Calculated properties

BaPb₃Se₄ (Pm3̄m) / WC (remark: doubtful: it includes the strain energy of another functional's geometry) / ΔH_mix relative to BaSe (Fm3̄m) and PbSe (Fm3̄m): 22.53 meV atom⁻¹
Ba₃PbSe₄ (Pm3̄m) / PBEsol (remark: doubtful: the cell and its end members may not have kept one structure) / ΔH_mix relative to BaSe (Fm3̄m) and PbSe (Fm3̄m): 23.94 meV atom⁻¹